Within LAK + defect scattering theory, the rearranged defect that replaces one Al with O in Al3Ni (space group Pnma) (remark: not checked against measurements) is found to have an orientationally averaged specific residual resistivity (dilute limit) of 51.5 μΩ cm per at.%.

Within RPBE + defect scattering theory, Cl at a vacancy of Os near Os on Al's site in OsAl (space group #221) (remark: not checked against measurements; spin-orbit coupling would change it) is found to have a dρ_0/dc (c → 0) of 15.7 μΩ cm per at.%.

Within PBEsol + defect scattering theory, a complex of a vacancy on the Al sublattice and interstitial O (V_Al–O_i) in Al4Ca (space group #139) (one Al removed from the 4d site) (remark: not checked against measurements) is found to have an orientationally averaged specific residual resistivity (dilute limit) of 31.2 μΩ cm per at.%.

N at a vacancy of W near W on Si's site in W5Si3 (space group #140) (replacing one 8h Si atom) was studied in LAK + defect scattering theory (remark: not checked against measurements; spin-orbit coupling would change it), where its orientationally averaged specific residual resistivity (dilute limit) equals 93.9 μΩ cm per at.%.